DFT-r2SCAN gives an N vacancy near the interface of SiO2 on GaN(1-100) (4.4 Å into the GaN from interface 1, at a site bonded to 4 Ga) (remark: one site in one model; shallow levels aren't counted) a charge state with minimum formation energy at the GaN VBM of 1 e and a thermodynamically stable charge state at EF = E_CBM in GaN of 0.00 e.